First-principles data

a single H adatom on V(110) by RPBE (remark: the same calculation in r2SCAN+rVV10 missed its lab check on barriers; the slab's magnetism may be an artefact) → adatom migration barrier for hopping in the most favorable direction 0.266 eV
MgZnO2 (space group Pmc21), interstitial Ni, an ordered alloy by DD-RSH-CAM → shortest Ni–O bond length, q = +2 2.05 Å, shortest Ni–O bond length, q = +1 2.01 Å, shortest Ni–O bond length, q = 0 1.88 Å
gas-phase ion-pair formation e⁻ + ZrF2(NMe2)2 → ZrF2(NMe2)⁻ + NMe2⁺ (rearranged) + e⁻ by ωB97M-V//ωB97X-D3(BJ) (remark: not checked against measurements) → thermochemical onset at 0 K 8.93 eV
a-InGaZnO (In:Ga:Zn = 3:1:1), Zn atom (bonded to 4 O; 3.11 Å from the defect) at an O vacancy holding one H (charge +1; as H on metal; the missing O was bonded to 4 In; nearest metals In at 2.1 Å, In at 2.3 Å, In at 2.3 Å, In at 2.5 Å and In at 3.1 Å) by LAK on r²SCAN geometries (remark: such values missed their lab check; a learned potential made the glass) → C_Q(⁶⁷Zn) 15.0 MHz
zinc blende aluminium arsenide, calcium interstitial migration, path: the lowest for long-range travel, charge +2 by r²SCAN (remark: not checked against measurements) → diffusion barrier at -1.5% volume change under isotropic (hydrostatic) strain 1.551 eV, diffusion barrier at +1.5% volume change under isotropic (hydrostatic) strain 1.451 eV, activation energy for migration in the most favorable orientation, (001) biaxial strain of -2% 1.558 eV, activation energy for migration in the most favorable orientation, (001) biaxial strain of +2% 1.419 eV, activation energy for migration in the most favorable orientation, uniaxially stressed along [110] to -1% strain 1.469 eV, activation energy for migration in the most favorable orientation, uniaxially stressed along [110] to +1% strain 1.436 eV
subsurface interstitial O under the Al-terminated NiAl(100) surface, 1.5 O atoms/nm², most stable site 2.15 to 4.3 Å deep by RPBE on rescaled rev-vdW-DF2 geometries (remark: the same calculation in rev-vdW-DF2 missed its lab check on pure metals) → energy difference ΔE with respect to O at the surface adsorption site 3.25 eV
clean Ta(110) single-crystal surface, ordered monolayer of the alkyne C12H5F17 (R-C≡CH → RCC* + ½ H2, R = 1H,1H,2H,2H-perfluorodecyl), coverage 3.26 molecules nm⁻², 1 per surface cell by optB88-vdW on rev-vdW-DF2 geometries (remark: this kind of calculation missed its lab check; such changes were mostly too negative; noisy by about 0.05 eV) → WF shift vs. uncoated substrate 0.58 eV
interstitial O atom in the vicinity of the a-HfO2/a-InGa3Zn2O8 interface, in a-HfO2, 0.1 Å from interface 2, nearest neighbours 1 In + 2 O (q = +2) and 2 Ga + 1 In + 1 Zn (q = -2) by HSE (remark: one site in one model; the defect moves or rebonds away from this site) → total spin magnetic moment (q = -2) 0.00 μB, d(O–Ga), shortest bond of the O atom, q = -2 1.914 Å, IAO partial charge on O (charge state -2) -0.89 e
gas-phase ligand exchange Rh(acac)(cod) + AlCl3 → Rh(cod)Cl + Al(acac)Cl2, acac: acetylacetonate, cod: 1,5-cyclooctadiene by ωB97M-V//ωB97X-D3(BJ) (remark: not checked against measurements; a lower saddle may exist; a far lower saddle may exist) → enthalpy of the singlet transition state for step 2 of 2 relative to the separated reactants at 298 K -149.9 kJ/mol
otherwise H-covered Si(110), band of the Si-H stretch of SiH bonded to three Si (2 modes per cell) at the reacting site after the step SiH2Cl2(g) → SiH2Cl* + Cl* (at two bonded surface atoms (bare Si and bare Ge)), 1.3 nm² cell by rev-vdW-DF2 (remark: the product may have lower forms) → harmonic band position averaged over modes with intensities as weights 2106 cm^-1
product complex of the gas-phase silylation Ti(CH3CH(CH3)O)4 + Si2H6 → Ti(CH3CH(CH3)O)3(SiH3) + SiH3OCH(CH3)2, multiplicity = 1 by ωB97M-V//ωB97X-D3(BJ) (remark: not checked against measurements) → ΔH(298 K) relative to separated reactants -1.2 kJ/mol
Ga3AlP4 (space group P-43m), K on Ga's site, an ordered alloy by r²SCAN with HSE06 band edges (remark: a further charge may be stable) → highest stable charge q 1 e, lower end of the stable charge-state range -2 e
hexagonal cadmium monosulfide, Au_i center by HSE → shortest Au–S bond length, q = +1 2.28 Å
amorphous indium zinc oxide with an atomic In:Zn ratio of 1:1, O atom (bonded to 3 In and 2 Zn; 2.92 Å from the defect) at interstitial H (charge -1; as a hydroxyl; nearest metals Zn at 2.3 Å, Zn at 2.5 Å, In at 2.8 Å, Zn at 3.3 Å and In at 3.3 Å) by r²SCAN (remark: such values missed their lab check; a learned potential made the glass; it may ionize in a larger cell; metals trap two of the electrons, and in HSE06 such forms are almost never as stable as charge +1) → C_Q(¹⁷O) 1.06 MHz, EFG asymmetry parameter η 0.37
substitutional W on an Zn site with added H near the amorphous HfO2/amorphous InGaZn4O7 interface, 0.3 Å deep in a-HfO2, measured from interface 1 by HSE (remark: one site in one model; includes a wider rearrangement of the stack; not checked against measurements) → binding energy of H relative to a free H atom (positive if bound), charge state +3 before and after binding 1.37 eV, binding energy of H relative to a free H atom (positive if bound), charge state +2 before and after binding 1.70 eV
4H-carborundum (space group P6_3mc), nearest-neighbor V_C–B_C pair, C_k–C_k site pair, M(q = 0) = 1 μ_B, M(q = -1) = 0 μ_B by HSE (remark: such values missed their lab check) → relaxation energy in charge state 0, from the equilibrium geometry of charge state -1 0.68 eV, Huang–Rhys factor on the q = 0 potential energy surface, starting from the q = -1 structure 17, effective mode energy in charge state 0, one-dimensional 0/-1 configuration coordinate 37 meV, relaxation energy in charge state -1, from the equilibrium geometry of charge state 0 0.69 eV, Huang–Rhys factor on the q = -1 potential energy surface, starting from the q = 0 structure 15, effective mode energy in charge state -1, one-dimensional 0/-1 configuration coordinate 41 meV
the aqueous cleavage of the Si-N bond of Si(NHSiH3)2(NH2)-NHSiH3 (a cluster model of silicon nitride) by H2F3⁻, 3 further explicit waters, etchant at 1 mol/L, associative path by ωB97M-V/SMD//B3LYP-D4 (remark: this method missed its lab check; probably overstates the barrier, as another protonated group would leave first; ωB97M-V's Si-N barriers are far below those from measured etch rates) → in vacuo electronic energy contribution to the free energy of activation at 25 °C 43.7 kJ/mol, implicit solvation contribution to the free energy barrier at 25 °C 2.9 kJ/mol, zero-point correction to the Gibbs free energy barrier at 25 °C -2.7 kJ/mol, ΔH_therm contribution to ΔG‡(25 °C) 1.7 kJ/mol, entropic contribution (−TΔS‡) to the Gibbs free energy of activation at 25 °C -5.6 kJ/mol
amorphous InGaZnO4 surface with 6.9 OH groups per nm², band of the Ga-F stretch of F bonded to Ga and W (mixed with the Zn-O stretch of OH bonded to two Zn; one mode per cell) at the reacting site after the step O-H* + WF6 → O-WF5* + HF, 1.2 nm² per periodic cell by rev-vdW-DF2 (remark: one small patch, and a learned potential made the glass; the product may have lower forms) → mean length of the bonds involved in the stretch 1.968 Å
reaction Mo(CH2CHCH2)Cp(CO)2* → Mo(CH2CHCH2)(CO)2* + (Cp)* on Mo(110) precovered with 9.1 NH per nm², slab cell with a surface area of 1.75 nm² by harmonic transition-state theory on r²SCAN+rVV10//rev-vdW-DF2 (remark: the same calculation in rev-vdW-DF2 missed its lab check on clean surfaces' barriers; the layer has a lower arrangement that the search missed; the layer rearranges into a higher form than its reference, and a lower one may exist; a lower path may have been missed; may be too fast, as any rise to the separated fragments isn't counted; DFT didn't follow the whole path) → log10 kf(200 °C) in s⁻¹ -17.1, log10 kf(300 °C) in s⁻¹ -11.6, log10 kf(400 °C) in s⁻¹ -7.8, base-10 logarithm of the reaction probability per incident gas molecule at 300 °C, if not blocked by the layer -1.0
α-cristobalite SiO2(101) with 4.9 single silanols per nm², surface O atom (bonded to Si, and to Al of the adsorbate; 0.4 Å below the adsorbate-free surface's top heavy atom; one of 2 alike) beside the adsorbed product of the step O-H* + O-AlCl2* → (O)2AlCl* + HCl (earlier: AlCl3 monomer binds at O-H and loses Cl as HCl), coverage 0.61 per nm² by r²SCAN on r²SCAN+rVV10 geometries (remark: the product may have lower forms) → ground-state Bader charge of O -1.62 e, Bader charge on O in the core-hole state, including the charge of the hole -0.89 e, initial-state ΔBE(O 1s) range across like atoms (max − min) 0.07 eV
α-Al2O3 (space group R-3c), Cl on O's site next to Ge on Al's site, charge +1, spin 1/2, about C1 symmetry, nucleus: Cl with 3 Al at 2.12 to 2.25 Å and 1 Ge at 2.38 Å, part of the defect, 2.38 Å from the atom with the most spin by HSE (remark: this charge is never the stable one; the isotropic part lacks core polarization; in a test radical the isotropic part was over 25% off the all-electron value) → smallest-magnitude principal value of the ³⁵Cl hyperfine tensor 28.2 MHz, ³⁵Cl principal hyperfine coupling constant of intermediate magnitude 28.5 MHz, ³⁵Cl principal hyperfine coupling constant of largest magnitude 59.0 MHz
surface reaction Si2H6(a) → 2 SiH3(a) on Si-terminated NbSi2 (10-12) precovered with 5.2 I per square nanometre, slab cell with a surface area of 1.53 nm² by rev-vdW-DF2 (remark: this method missed its lab check on clean surfaces' barriers; the layer rearranges into a higher form than its reference, and a lower one may exist; any barrier to entering the layer is left out; no saddle, and the path may rise further) → apparent activation energy along the proposed path, relative to the reactant in the gas phase 1.11 eV
a-GeSe, reaction Ge-Ge + H2S → Ge-SH + H-Ge of one molecule with one Ge-Ge bond, single site chosen for a low-energy TS: bond length 2.6 Å, Ge under attack bound to 2 Se and 1 Ge, departing Ge bound to 2 Se and 2 Ge with angles of 103°, 110° and 127° to that bond by PBE0-D3(BJ) on r²SCAN+rVV10 geometries (remark: the same calculation in r2SCAN+rVV10 missed its lab check on reaction energies; a learned potential made the glass; other bonds change too; includes a lasting rearrangement of the glass) → energy change on reaction, starting from the free gas and the gas-free glass (negative when favoured) 0.29 eV
wurtzite beryllium monoxide (space group P6_3mc), B_Be center, charge -3, atom: B with 1 O at 1.38 Å and 4 Be at 1.77 to 2.06 Å, part of the defect by HSE06 ΔSCF on r²SCAN geometries (remark: such values missed their lab check, which had only other elements) → B 1s binding energy minus that of boron substituting for beryllium in charge state +1 -8.23 eV
a-InGaZnO (In:Ga:Zn = 1:4:1), Ga atom (bonded to 5 O; 3.41 Å from the defect) at interstitial H (charge -1; as H on metal; nearest metals Zn at 1.6 Å, Ga at 1.8 Å, Ga at 2.4 Å, Ga at 2.8 Å and Ga at 2.9 Å) by r²SCAN (remark: not checked against measurements; a learned potential made the glass; usually not the lowest form at this charge; includes a lasting rearrangement of the glass; without the cell's charged background, about 0.2 eV higher per unit of positive charge; with the core hole its sign may differ) → initial-state Ga 1s core-level binding energy shift relative to the Ga average in the defect-free film 0.14 eV, initial-state chemical shift of the Ga 1s XPS binding energy from the same atom's defect-free value 0.08 eV
bare β-Ga2O3(010), ordered monolayer of the alcohol C12H26O (R-OH → RO* + H*, R = dodecyl, H* on a surface anion), 4.37 molecules per nm², 3 per cell by BEEF-vdW on rev-vdW-DF2 geometries (remark: this kind of calculation missed its lab check; such changes were mostly too negative) → coating-induced vacuum level shift without band bending -1.75 eV
amorphous indium zinc oxide with an atomic In:Zn ratio of 1:3, O atom (neighbours Zn at 1.92 Å (which has 3 O), Zn at 1.98 Å (4 O), In at 2.15 Å (6 O); 2.23 Å from the defect) at an O vacancy with one H 3.9 Å away (charge -1; as H on metal; the missing O was bonded to 1 In and 3 Zn; the metals nearest to the vacant site are Zn at 1.5 Å, Zn at 1.7 Å, Zn at 1.8 Å, Zn at 2.6 Å and Zn at 2.9 Å) by LAK on r²SCAN geometries (remark: such values missed their lab check; a learned potential made the glass; metals trap two of the electrons, and in HSE06 such forms are almost never as stable as charge +1) → C_Q(¹⁷O) 4.36 MHz, EFG asymmetry parameter η 0.72
solute Si(CF3)(OH)2-OSiH3 in liquid H2O, bond at the dash intact, prior to any attack by ωB97M-V/SMD//B3LYP-D4 → Wiberg index of the scissile Si–O bond to the leaving group 0.76, IAO charge on the central Si atom 1.84 e, partial charge on the leaving oxygen from intrinsic atomic orbital analysis -1.01 e, orbital energy of the HOMO -11.307 eV, E_LUMO (possibly a diffuse state) 0.701 eV
gaseous 1,4-C6H4(NH2)2, name: 1,4-diaminobenzene by G0W0@ωB97X-D3(BJ)//ωB97X-D3(BJ) → binding energy of the occupied level numbered 1 from the HOMO, degenerate sets counted once 7.2 eV, binding energy of the occupied level numbered 2 from the HOMO, degenerate sets counted once 9.0 eV, binding energy of the occupied level numbered 3 from the HOMO, degenerate sets counted once 10.0 eV, binding energy of the occupied level numbered 4 from the HOMO, degenerate sets counted once 11.9 eV, binding energy of the occupied level numbered 5 from the HOMO, degenerate sets counted once 12.0 eV, binding energy of the occupied level numbered 6 from the HOMO, degenerate sets counted once 13.1 eV
aqueous reaction of HF with SnF3-NHSn(OH)3 (a model cluster for the oxidised surface of tin nitride) that breaks the Sn–N bond, 3 extra explicit H2O, [etchant] = 1 M, incoming ligand coordinates to the metal first by r²SCAN-D4/SMD//B3LYP-D4 (remark: this method missed its lab check; rough, as its top isn't a saddle; the metal has fewer neighbors than in many solids, so may react far more easily than its film; the metal may hold too few waters; ωB97M-V's barriers on metals are below measured ones; forms with a further bridge, which can be much lower, were left out) → ΔG‡(25 °C, largest rise from reactants or any earlier minimum) 100.7 kJ/mol, lg(k/s⁻¹) per bond from Eyring theory at 25 °C and c(etchant) = 1 mol/L -4.8
tetragonal strontium titanium trioxide, Cr_Ti center, charge 0, spin 1, about C1 symmetry, nucleus: O with 1 Cr at 1.80 Å, 1 Ti at 2.14 Å and 4 Sr at 2.71 to 2.80 Å, 1.8 Å from the atom with the most spin by r²SCAN on HSE06 geometries (remark: some of the distortion may be the host's own) → CQ(¹⁷O) 3.22 MHz, spin density integrated over the atom's Voronoi cell -0.010 electrons
titanium disilicide (space group Fddd), unsupported 0.62-nm-thick nanosheet with (010) faces, made, j ∥ [10-1], 300 K, a < b < c setting, 9 layers of atoms, top and bottom cleaved 0.72 Å beyond the next Ti layer to expose Si, top covered with an ordered array of 4.9 H adatoms per nm² by r²SCAN (remark: not checked against measurements) → Sharvin conductance per width GSh/W at a Fermi-level offset of -0.2 eV 3.09 G₀/nm, Sharvin conductance per width GSh/W at a Fermi-level offset of -0.1 eV 2.60 G₀/nm, Sharvin conductance per width GSh/W at a Fermi-level offset of +0.1 eV 2.54 G₀/nm, Sharvin conductance per width GSh/W at a Fermi-level offset of +0.2 eV 3.64 G₀/nm